Computed values

Q: What does DD-RSH-CAM give for an interstitial Na atom (Na_i) in C-type scandium(III) oxide (remark: a lower state may be missing; the carriers may be the host's own; the host's gap may be too wide; this method missed its lab check)?
A: The (0/+) thermodynamic transition level above the valence band edge is 6.10 eV and the (0/+) thermodynamic transition level below the conduction band edge is 1.18 eV.

Task: estimate the one-shot HSE06 on r2SCAN+rVV10 orbitals and geometries result for an isolated slab with 6 metal-atom layers built from bulk P21/c HfO2 in the (-111) orientation (bare, doped with 1 Al for Hf and 1 F for O per 44 Å² cell, dopants in the outermost cation layer) (remark: not checked against measurements; the k-mesh can miss a band edge).
Answer: ionization potential (IP) at the face nearest the dopants 7.53 eV, ionization potential on the side away from the dopants 7.60 eV, electron affinity Eea of the film face nearer the dopant atoms 2.11 eV, E_vac − E_CBM at the far surface 2.19 eV and computed energy band gap (counting any surface states) 5.4 eV